Calculated properties

With r2SCAN, we obtain for Ga-doped Σ3 (112)[1-10] symmetric tilt grain boundary of fcc Cu (substituting on the most compressed Cu site, one solute atom per 0.63 nm²) (remark: this method missed its lab check) a segregation energy from substitutional solution in bulk copper (negative when the solute is bound) of 0.03 eV.